First-principles data

With DFT (LDA), we obtain for yttrium and niobium co-doped tetragonal-phase HfO2 (P42/nmc), at 6.25% and 6.25% of cation sites, respectively (ε_xx = ε_yy = 0% referred to the polar phase's (001) plane, this phase's own lowest-energy orientation, one SQS realization, Hf28Y2Nb2O64) (remark: not checked against measurements; the tetragonal cell is distorted, and is tetragonal only on average) a computed electronic band gap (counting any defect levels) of 3.3 eV.
With RPBE, we obtain for cluster of 5 Pd atoms on Ta(110) (lowest total energy among the structures sampled, no cluster-surface reaction) (remark: the same calculation in r2SCAN+rVV10 missed its lab check) an energy gain per atom on clustering of isolated adatoms (positive if clustering is favourable) of -0.01 eV, a ΔE for detaching one adatom to infinite separation on the surface of 0.01 eV, a mean adsorption energy per atom relative to free atoms (positive = exothermic) of 4.36 eV and a dissociation energy into adsorbed 3-atom and 2-atom clusters of 0.07 eV.
With DFT-PBEsol, we obtain for LuPdIn (P-62m, hexagonal) (remark: not checked against measurements) an electron-phonon coupling parameter of 0.500, a transport e-ph coupling strength in the a direction, λ_tr,a of 0.493, a transport EPC constant λ_tr (c axis) of 0.606 and a logarithmic mean phonon energy, ω_log of 9.01 meV.
With PBEsol at r²SCAN's lattice, we obtain for a defect pair of nitrogen replacing oxygen and silicon replacing gallium in IGZO (P2/m, monoclinic) (Ga and Zn ordered in rows, charge 0, C1 symmetry, local vibrational mode: the 2nd highest of 4, mainly a stretch of O-Si) (remark: its lab check passed, but had no case like this) a harmonic vibrational frequency of 805 cm-1.
Calculations on YCo2B2 (I4/mmm, tetragonal) (r²SCAN geometry) with DFT-PBEsol yield a ρ₀λ product along a (constant mean free path approximation) of 18.6 ×10⁻¹⁶ Ω m², a (ρ₀λ)_c, constant mean free path of 9.70 ×10⁻¹⁶ Ω m² and a ρλ product (constant mean free path, from the direction-averaged conductivity) of 14.2 ×10⁻¹⁶ Ω m².
Calculations on gaseous Pt(CO)2(NH3)⁺ (doublet, cation of: amminedicarbonylplatinum) with ωB97X-D3(BJ) yield a ZPVE of 1.506 eV.
With RPBE//rev-vdW-DF2, we obtain for an adlayer of dmbd on Ru(0001) (1.59 nm² cell, dmbd: 2,3-dimethylbutadiene) (remark: not checked against measurements; a forced packing, past saturation; lies above a mixture of thinner and denser layers in rev-vdW-DF2) a coverage-averaged adsorption energy at 3.1/nm², per adsorbate, negative when stable of 0.38 eV.
Calculations on the gas-phase silylation reaction Ta(N(CH3)2)5 + SiH4 → Ta(N(CH3)2)4(SiH3) + HN(CH3)2 with transition-state theory with Eckart tunneling on PW6B95-D3(BJ)//ωB97X-D3(BJ) (remark: not checked against measurements) yield a common logarithm of the high-pressure limiting rate coefficient in cm³ molecule⁻¹ s⁻¹ at 100 °C of -29.8, a common logarithm of the high-pressure limiting rate coefficient in cm³ molecule⁻¹ s⁻¹ at 200 °C of -26.4, a common logarithm of the high-pressure limiting rate coefficient in cm³ molecule⁻¹ s⁻¹ at 300 °C of -24.2 and a common logarithm of the high-pressure limiting rate coefficient in cm³ molecule⁻¹ s⁻¹ at 400 °C of -22.6.
With DFT (r2SCAN), we obtain for Li migration by the vacancy mechanism in TiSi2 (Fddd) (on Si's site, paired with a vacancy of Si, axes a < b < c) a Q_Bader(Li), lowest-energy state of 0.84 e, a magnetic moment of the lithium atom in the minimum-energy configuration of 0.0 μ_B, a ΔV_rel (ground state) of 3.5 Å³, a shortest Li-Ti distance in the lowest-energy state of 2.59 Å and a shortest Li-Si distance in the lowest-energy state of 2.62 Å.
With ωB97M-V//ωB97X-D3(BJ), we obtain for gaseous SnF2Br (name: bromodifluorotin) (remark: not checked against measurements) a VIE of 10.25 eV, an ionization energy (adiabatic) of 9.30 eV, a vertical electron affinity of 3.40 eV, an adiabatic electron affinity E_ea of 4.09 eV and a VDE of the anion of 4.49 eV.
With scalar-relativistic ωB97M-V, we obtain for an isolated pair of neutral Fe and Mo atoms (lowest electronic state found, spin-unrestricted) (remark: unlike r2SCAN's) a net number of unpaired electrons at 1.1 Å of 2.
Calculations on an H atom (neighbours Zn at 1.62 Å (which has 4 O), Zn at 1.69 Å (3 O); nearest O at 2.20 and 2.65 Å) at interstitial H (charge 0; as H on metal; nearest metals Zn at 1.6 Å, Zn at 1.7 Å, Ga at 2.6 Å, Zn at 2.7 Å and Zn at 2.9 Å) in a-Ga-Zn-O (cation ratio Ga:Zn = 1:2) with DFT (r2SCAN) (remark: a learned potential made the glass; the structure isn't a minimum in HSE06; this form is never the stable one in HSE06) yield a s-channel spin population in the atom's projector augmented-wave sphere of 0.073 electrons.
With HSE06-D3//r²SCAN+rVV10, we obtain for BBr3 on hydroxylated α-cristobalite SiO2(101) with 4.9 Q3 silanols per nm² (coverage 0.61 × 10¹⁴ cm⁻², molecular state) (remark: the same calculation in r2SCAN+rVV10 missed its lab check) an energy of adsorption, negative when adsorption is favorable of -0.92 eV.
Calculations on GeH4 adsorbed on amorphous HfO2 with 6.7 OH per nm² (coverage 0.84 per nm², intact) with ωB97M-V//r²SCAN+rVV10 (remark: not checked against measurements; one small patch, and a learned potential made the glass) yield an energy of adsorption, negative when adsorption is favorable of -0.46 eV.
Calculations on the aqueous [MoO3(C2H4NO2)]⁻ ion (distorted trigonal bipyramidal, singlet, ligand bound by 1 O on N and 1 carbonyl O, protonated at amide N; ligand, in any protonation state: acetohydroxamate) with B3LYP-D4/C-PCM with no outer waters yield a N–H distance for the bond involving the most positive hydrogen atom of 1.020 Å, a ZPVE of 201.3 kJ mol⁻¹ and a ligancy of Mo of 5.
Calculations on one He atom in TiO2 in the amorphous state (bottleneck of one cell, ring = 4 Ti + 4 O, d(bottleneck center–nearest atom) = 1.87 Å in the unperturbed host, guest–host d_min = 2.00 Å for He···O) with rev-vdW-DF2 on r²SCAN+rVV10 geometries (remark: not checked against measurements; a learned potential made the glass) yield an energy barrier for permeation from the gas phase to the highest saddle point on the most favourable path through the glass of 1.34 eV and a diffusion barrier (highest point on the lowest-barrier path through the glass, relative to the lowest-energy site) of 1.15 eV.
With r²SCAN+rVV10, we obtain for polar orthorhombic (Pca21) Hf0.25Zr0.75O2 with Sr on 3.12% of the cation sites and compensating vacancies on 1.56% of the O sites (cell and ions relaxed to zero stress, single Zr24Hf7SrO63 SQS cell, single-domain state, 1 along the long axis, 3 along P measured from the fluorite phase) (remark: not checked against measurements) an elastic constant C44 of 86 GPa, an elastic constant C55 of 83 GPa and an elastic constant C66 of 116 GPa.
With DFT (r2SCAN), we obtain for an In atom (neighbours O at 2.04, 2.06, 2.07 and 2.07 Å; nearest metal In at 3.42 Å; 2.53 Å from the defect) at an O vacancy (charge +1; the missing O was bonded to 2 In and 1 Ga; nearest metals Ga at 1.8 Å, In at 2.5 Å, In at 2.6 Å, Ga at 2.9 Å and In at 3.6 Å) in a-In-Ga-O (cation ratio In:Ga = 3:1) (remark: not checked against measurements; a learned potential made the glass; it may ionize in a larger cell; this method's Ga and In couplings were 30 to 70% too small in two measured radicals; the isotropic part lacks core polarization; this form is never the stable one in HSE06) an isotropic ¹¹⁵In HFCC of 107 MHz, a smallest-magnitude eigenvalue of the In-115 hyperfine matrix of 99.0 MHz, a principal hyperfine parameter A_ii of ¹¹⁵In (second largest in magnitude) of 101 MHz and an A_max(¹¹⁵In) (hyperfine principal value of largest magnitude) of 121 MHz.
With r²SCAN ΔSCF on HSE06 geometries, we obtain for an O atom (bonded to 3 Hf at 2.04 to 2.18 Å; 0.9 Å into the amorphous HfO2 from the SiO2/HfO2 interface nearest the channel's upper face) in a stack of La-doped HfO2/SiO2 bilayer on the Si(001) substrate (remark: atoms' shifts narrowly missed their lab check; one small model of the interface; includes this model's interface dipole) an O 1s core-electron binding-energy shift ΔE_b against the interior average of the amorphous SiO2 on the top face of the channel of -1.81 eV.
With r²SCAN+rVV10, we obtain for the reaction SiCl2(g) → SiCl2* (addition to dangling bonds; the Si atom bridges the two sites) at two neighbouring rebonded atoms at a step's foot (bare Si and bare Si) on otherwise H-covered Si(001)-(2×1) with SB steps (rebonded) (surface supercell of 4.73 nm²) a change in the product's energy relative to the separated reactants on including ZPE of 0.06 eV.
Calculations on an isolated pair of neutral Sr and I atoms (lowest electronic state found, relative to the separate atoms) with scalar-relativistic CCSD(T) (remark: not checked against measurements) yield an energy relative to the separated atoms at R = 2.6 Å of -2.298 eV.
Calculations on the gas-phase abstraction Ni(tmeda)Cl2 + H → Ni(CH3N(CH3)CH2CHN(CH3)CH3)Cl2 + H2 (tmeda: tetramethylethylenediamine) with transition-state theory with Eckart tunneling on PW6B95-D3(BJ)//ωB97X-D3(BJ) (remark: not checked against measurements; spin-contaminated) yield a common logarithm of the high-pressure limiting rate coefficient in cm³ molecule⁻¹ s⁻¹ at 100 °C of -14.9, a common logarithm of the high-pressure limiting rate coefficient in cm³ molecule⁻¹ s⁻¹ at 200 °C of -13.9, a common logarithm of the high-pressure limiting rate coefficient in cm³ molecule⁻¹ s⁻¹ at 300 °C of -13.2 and a common logarithm of the high-pressure limiting rate coefficient in cm³ molecule⁻¹ s⁻¹ at 400 °C of -12.7.
With DFT (r2SCAN), we obtain for a Zn atom (bonded to 4 O; 3.49 Å from the defect) at an O vacancy (charge +2; the missing O was bonded to 1 In and 3 Zn; nearest metals Zn at 2.2 Å, Zn at 2.6 Å, In at 2.7 Å, Zn at 2.7 Å and Zn at 3.3 Å) in amorphous In-Ga-Zn oxide (In:Ga:Zn = 3:1:1) (remark: not checked against measurements; a learned potential made the glass; without the cell's charged background, about 0.2 eV higher per unit of positive charge; with the core hole its sign may differ) an initial-state chemical shift of the Zn 1s binding energy from its mean in the defect-free film of 0.23 eV and a defect-induced initial-state shift in the Zn 1s binding energy of the same atom of 0.33 eV.
Calculations on V_O with added F near the a-HfO2/a-InGaZnO4 interface (d_int = 0.0 Å (in a-HfO2, from interface #1)) with HISS (remark: one site in one model; includes a wider rearrangement of the stack; a lower structure may be missing; not checked against measurements) yield a passivation reaction energy at the midgap Fermi level of amorphous InGaZnO4, chemical potential set by F2 molecules (negative if exothermic) of -2.43 eV and a reaction energy of passivation by HF with release of 1/2 H2, Fermi level at midgap of amorphous InGaZnO4 (negative = exothermic) of 0.61 eV.